Calculated properties

Task: estimate the PET-OMAD-S (machine-learned potential) result for LiMgIn2 (#216).
Answer: volume 22.0 Å^3/atom